With r2SCAN+rVV10, we obtain for a supported Bi_6 cluster on hydroxylated α-Al2O3(0001) at a bridging-OH density of 15.3 nm⁻² (lowest-energy flat-lying configuration) (remark: the flat form isn't level) a smallest Bi-Bi separation within the cluster of 2.84 Å, a shortest distance to a surface O atom of 2.92 Å, a q_B(cluster) of 0.12 e, a cluster net spin magnetic moment from Hirshfeld analysis of 0.0 Bohr magnetons and an E_adh (vs. isolated cluster at its as-adsorbed geometry, positive if bound) of 1.33 eV.

Calculations on a 4-atom bismuth nucleus on the clean InP(110) surface (most stable 3D or vertical isomer) with r2SCAN+rVV10 yield a smallest Bi-Bi separation within the cluster of 3.01 Å, a shortest distance to a surface P atom of 2.59 Å, a q_B(cluster) of 0.32 e, a cluster net spin magnetic moment from Hirshfeld analysis of 0.0 Bohr magnetons and an E_adh (vs. isolated cluster at its as-adsorbed geometry, positive if bound) of 4.38 eV.

Calculations on Bi_2 adsorbed on pristine CoSi2(111) with an outermost Si-Co-Si trilayer (most stable 3D or vertical isomer) with r2SCAN+rVV10 yield a smallest Bi-Bi separation within the cluster of 2.68 Å, a shortest distance to a surface Co atom of 2.56 Å, a q_B(cluster) of 0.21 e, a cluster net spin magnetic moment from Hirshfeld analysis of 0.4 Bohr magnetons and an E_adh (vs. isolated cluster at its as-adsorbed geometry, positive if bound) of 1.51 eV.

Calculations on Ir(111)-supported Bi4 cluster (most stable 3D or vertical isomer) with r2SCAN+rVV10 yield a smallest Bi-Bi separation within the cluster of 3.03 Å, a shortest distance to a surface Ir atom of 2.69 Å, a q_B(cluster) of 1.35 e, a cluster net spin magnetic moment from Hirshfeld analysis of 0.0 Bohr magnetons and an E_adh (vs. isolated cluster at its as-adsorbed geometry, positive if bound) of 8.27 eV.